With DD-PBE0 on HSE06 geometries, we obtain for P_Si–N_O in alpha-quartz silica (P3221, trigonal) (charge +1, spin 1/2, about C1 symmetry, nucleus: P with 3 O at 1.53 Å and 1 N at 1.62 Å, part of the defect, 1.62 Å from the atom with the most spin) (remark: the isotropic part lacks core polarization) an isotropic component of the phosphorus-31 hyperfine tensor of -106 MHz and a b(³¹P) (A∥ = a + 2b) of 2.17 MHz.
With ωB97M-V//PBE0-D3(BJ), we obtain for the gas-phase reaction HfF → Hf + F (remark: not checked against measurements; spin-orbit coupling is treated only roughly) an enthalpy of bond dissociation at 298 K of 646.2 kJ mol⁻¹, a Gibbs free energy of reaction at 298 K and 1 bar of 616 kJ mol⁻¹, a Gibbs free energy of reaction at 500 K and 1 bar of 595 kJ mol⁻¹ and a Gibbs free energy of reaction at 700 K and 1 bar of 574 kJ mol⁻¹.
Calculations on B_i in m-hafnium oxide (N↑ − N↓ equivalent to 0 μB at q = +1 and 1 μB at q = 0) with DD-r²SCAN (remark: one charge is never the lowest (negative U)) yield a mass-weighted structural difference ΔQ = (Σ mi ΔR_i²)^½ between charge states +1 and 0 of 2.65 amu^½ Å and a max. atomic displacement, +1/0 of 0.23 Å.
Calculations on the band of the antisymmetric Mo-F stretch of F bonded to Mo (mixed with the Mo-O stretch of OH bonded to Mo; bend of OH bonded to two Al; the higher in wavenumber of 2 such; one mode per cell) at the reacting site after the step O-MoF5* + H2O → O-MoF4(OH)* + HF (earlier: MoF6 binds at O-H and loses F as HF) on (0001)-oriented α-Al2O3 with a hydroxylated surface (15.3 bridging OH sites/nm²) (cell covering 1.4 square nanometres) with DFT-PBEsol (remark: such values missed their lab check in r2SCAN+rVV10; the product may have lower forms; less sure, as it couples to atoms that were held) yield a harm. freq. of 669 cm-1.
Calculations on an isolated F⁰–Ga⁰ atom pair (lowest state found, E(AB) − E(A) − E(B)) with scalar-relativistic ωB97M-V (remark: not checked against measurements) yield an E_int at R = 0.15 Å of 9414.6 eV, an E_int at R = 0.2 Å of 5363.9 eV, an E_int at R = 0.25 Å of 3399.0 eV, an E_int at R = 0.3 Å of 2280.8 eV, an E_int at R = 0.35 Å of 1535.4 eV and an E_int at R = 0.4 Å of 1058.5 eV.
Calculations on the aqueous cleavage of the Si-O bond of Si(OH)2F-OSi(OH)3 (a cluster model of SiO2) by water (helped by NH4⁺) (extra explicit waters: 3, etchant: 1 M, mechanism: associative) with ωB97M-V/SMD//B3LYP-D4 (remark: this method missed its lab check) yield an electronic energy of the reactant complex relative to the isolated reactants of -70.8 kJ mol⁻¹, an electronic energy ΔE of the first TS (formation of the silicon-oxygen bond) with the isolated reactants as zero of -39.1 kJ mol⁻¹, a relative electronic energy of the first intermediate (adduct, separated reactants = 0) of -45.1 kJ mol⁻¹, an electronic energy of TS2 (H transfer) relative to the separated reactants of -19.3 kJ mol⁻¹, a relative electronic energy of the second intermediate (adduct, separated reactants set to zero) of -32.7 kJ mol⁻¹ and a ΔEel of the H-transfer transition state TS3 vs. separated reactants of -20.1 kJ mol⁻¹.
Calculations on a Ga atom (bonded to 4 O; 2.80 Å from the defect) at interstitial H (charge -1; as H on metal; nearest metals In at 1.8 Å, In at 1.9 Å, Ga at 2.8 Å, In at 3.4 Å and Ga at 3.5 Å) in amorphous InGaZnO_x (In/Ga/Zn molar ratio 2/1/1) with LAK on r²SCAN geometries (remark: such values missed their lab check; a learned potential made the glass; usually not the lowest form at this charge) yield a ⁷¹Ga NMR quadrupolar coupling parameter C_Q of 18.2 MHz.
With PBEsol on r²SCAN+rVV10 geometries, we obtain for La(Hf) substitutional point defect at the 180° domain wall with (100) wall plane in FE orthorhombic Pca2_1 Hf0.5Zr0.5O2 (wall preserving the tetragonal pattern and polar-layer registry, alternating cation layers stacked along c, defect of charge -1 at (0, 0, 0) in the nonpolar parent cell, one per 51 Å² of wall) (remark: not checked against measurements; the fixed cell favours places midway through a step; uncorrected for its images' field, which can attract the wall) a binding energy between defect and domain wall, Eb > 0 for attraction of 0.068 eV.
Calculations on an O atom (bonded to 3 In and 1 Zn; 3.23 Å from the defect) at an O vacancy (charge +2; the missing O was bonded to 3 In; nearest metals In at 2.2 Å, In at 2.9 Å, In at 3.0 Å, Zn at 3.1 Å and Ga at 3.6 Å) in amorphous In-Ga-Zn oxide (In:Ga:Zn = 2:1:2) with HSE06 on r²SCAN geometries (remark: such values missed their lab check; a learned potential made the glass) yield a ¹⁷O NMR quadrupolar coupling parameter C_Q of -2.16 MHz.
With transition-state theory on HSE06-D3(BJ)//r²SCAN+rVV10, we obtain for the reaction Cl* + H* → HCl(g) (recombinative desorption) at neighbouring atoms of two dimers in one row (Si-Cl and Si-H) on 2×1 (001) face of Si with hydrogen on the spectator sites and one dimer made up of the first atom and one C atom (cell cross-section 2.36 nm² parallel to the surface) (remark: r2SCAN+rVV10 missed its lab check on barriers; a state with two lone dangling bonds may have a lower, spin-polarized form; the saddle may be that of another motion) a lg(k/s⁻¹) at 400 °C of -8.9, a lg(k/s⁻¹) at 600 °C of -3.4, a lg(k/s⁻¹) at 800 °C of 0.1 and a lg(k/s⁻¹) at 1000 °C of 2.4.
Calculations on rhodium (Rh) (Fm-3m, cubic) (relaxed [111] tensile loading at a fixed hydrostatic pressure of 8 GPa, with the pressurized crystal as the stress and strain reference) with DFT-r2SCAN (remark: run without spin, though a magnetic state lies lower at the highest stress) yield a minimum phonon frequency over q-points commensurate with a small supercell at a tensile strain of 5% (excluding acoustic modes at Γ, imaginary given as negative) of 2.96 THz and a minimum phonon frequency over q-points commensurate with a small supercell at a tensile strain of 7.5% (excluding acoustic modes at Γ, imaginary given as negative) of 1.73 THz.
With a collision-limit estimate on ωB97M(2)//PBE0-D3(BJ), we obtain for the gas-phase reaction SeHCl → SeCl + H (remark: not checked against measurements) a log₁₀ of the upper-bound high-pressure-limit rate coefficient in s⁻¹ at 200 °C of -17.4, a log₁₀ of the upper-bound high-pressure-limit rate coefficient in s⁻¹ at 300 °C of -11.6 and a log₁₀ of the upper-bound high-pressure-limit rate coefficient in s⁻¹ at 400 °C of -7.5.